Simulation summary

Zn4Te3Se (Amm2) was studied in PET-OMAD-S (machine-learned potential), where its lowest optical phonon at the zone centre (negative if imaginary) equals 14.61 cm⁻¹.